Si-rich a-SiN:H with 13 at.% H (Si52N56H16 model), one H2 molecule, at one cell's bottleneck, in a ring of 7 Si and 6 N atoms, centred 1.87 Å from the nearest atom of the undisturbed glass, closest contact H to Si 1.97 Å; r2SCAN+rVV10 (remark: the glass is a bond-switching model); length of the diffusive jump over the energy barrier: 6.1 Å; maximum net displacement of a glass atom in the jump over the barrier: 0.2 Å; single-jump Ea from the less stable side (coarser settings): 1.23 eV; Em of that single hop from its lower-energy site (coarser settings): 1.55 eV